## Cu4WO5 in I-4, (100) surface, on: cation
r2SCAN+U+rVV10 results
ΔE_O* (metal/metalloid ion site): 0.88 eV